First-principles data

1. C1 N1 Ru1 Ta1 (#186): PBEsol mean atomic volume 10.6 Å³/atom
2. Co2 Ni1 Si6 (#164): GFN1-xTB (tight binding) mean atomic volume 14.0 Å³/atom